Computed values

Formula	System	Method	Remark	Energy of the heaped or upright form less the flat-lying form [eV]
Fe_4 adsorbed on pristine CoSi2(111) with an outermost Si-Co-Si trilayer	no chemical reaction with the support	RPBE	the same calculation in r2SCAN+rVV10 missed its lab check; its magnetic state differs between methods; the flat form isn't level	2.94
2-atom zinc cluster on the (110) surface of molybdenum	no chemical reaction with the support	DFT (PBEsol)	the same calculation in r2SCAN+rVV10 missed its lab check	1.44
In_4 on a bare (110)-oriented rutile TiO2 substrate	no chemical reaction with the support	rev-vdW-DF2	the same calculation in r2SCAN+rVV10 missed its lab check; a larger cell may hold a lower, longer shape; the program warned about an electronic state; depends on the slab's thickness	0.70
a 6-atom In cluster on monolayer MoTe2	unreacted with the surface	DFT (PBEsol)	the same calculation in r2SCAN+rVV10 missed its lab check	-0.14
supported Mg_6 cluster on a single layer of MoSe2	no chemical reaction with the support	r2SCAN+rVV10	this method missed its lab check; a larger cell may hold a lower, longer shape; rests on an intact structure that is metastable against reacting with the surface	0.00
2-atom zinc cluster on the (111) surface of rhodium	no chemical reaction with the support	r2SCAN+rVV10	this method missed its lab check; the slab's magnetism may be an artefact	1.52
4-atom Sn cluster on the clean buckled-dimer Ge(100)-p(2×2) surface	no chemical reaction with the support	DFT (PBEsol)	the same calculation in r2SCAN+rVV10 missed its lab check; the flat form isn't level	1.12
cluster of 5 Fe atoms on the clean β-Si3N4(0001) surface	no chemical reaction with the support	DFT (PBEsol)	the same calculation in r2SCAN+rVV10 missed its lab check; an atom lies within the surface; the surface is metastable, as it has a lower form	0.04
W_4/graphene	no chemical reaction with the support	r2SCAN+rVV10	this method missed its lab check	-1.12
Bi_2 cluster on a 1T-PtSe2 monolayer	no chemical reaction with the support	rev-vdW-DF2	the same calculation in r2SCAN+rVV10 missed its lab check	0.27
5-atom indium cluster on the (111) surface of platinum	no chemical reaction with the support	r2SCAN+rVV10	this method missed its lab check; a larger cell may hold a lower, longer shape; the program warned about an electronic state; the heaped form may be barely stable, or a saddle	1.39
Nb 3-atom cluster supported on TiN(111) with a complete NH layer occupying the next layer of N sites	no chemical reaction with the support	r2SCAN+rVV10	this method missed its lab check; rests on an intact structure that is metastable against reacting with the surface; an idealized termination	1.33